DFT results

## LaZn2P2 in I4/mmm
LDA results
E$_{form}$: -0.7 eV atom⁻¹

## CsLiSe in #131
HSE06 results
E$_{form}$: -0.8 eV atom⁻¹